First-principles data

Task: estimate the r²SCAN+rVV10 result for the reaction P=O + H2 → P(H)-OH of one molecule with one P=O bond in PSG with a 1:8 P:Si atomic ratio (modeled as Si32P4O74) (at one 1.45 Å bond picked for a low product, with the attacked P bonded to 4 O, and the double bond's O to 1 P, in the product) (remark: the glass is a bond-switching model).
Answer: length from the attacked P to the double bond's O 1.58 Å, distance of the molecule's attacking hydrogen atom from the attacked phosphorus atom 1.39 Å, interatomic distance between the reacting molecule's attacking H and the migrating H 3.33 Å and d(O_double bond–H_transferred) 0.99 Å

Q: What does r²SCAN+rVV10 give for the reaction P=O + H2 → P(H)-OH of one molecule with one P=O bond in borophosphosilicate glass with three B and two P to 14 Si (modelled as Si28B6P4O75) (at one 1.46 Å bond picked for a low transition state, with the attacked P bonded to O at 1.46, O at 1.56, O at 1.57 and O at 1.58 Å, and the double bond's O to 1 P, with the molecule beside it, before it reacts) (remark: the glass is a bond-switching model)?
A: The length from the attacked P to the double bond's O is 1.46 Å, the distance of the molecule's attacking hydrogen atom from the attacked phosphorus atom is 3.33 Å, the interatomic distance between the reacting molecule's attacking H and the migrating H is 0.74 Å and the d(O_double bond–H_transferred) is 2.44 Å.